When BaCd2AgZn in I4mm, tetragonal is calculated with AM05, the volume is 24.8 Å³/atom.
When TaWNb2C4 in P3m1, trigonal is calculated with DFT (r2SCAN), the density is 11.05 g/cm³, the mean distance to the nearest neighbour is 2.229 Å, the lattice constant a is 3.012 Å, the lattice constant c is 11.45 Å and the mean distance from the Nb site to its 6 nearest neighbours is 2.271 Å.
When B3N2P in Imm2, orthorhombic is calculated with HSE12s, the calculated smallest direct gap is 1.637 eV.
We ran DFT (r2SCAN) on CdHgSeTe in P3m1, trigonal and found that its lattice constant a is 4.502 Å, its lattice constant c is 14.70 Å, its density is 6.688 g/cm³ and its mean distance to the nearest neighbour is 2.728 Å.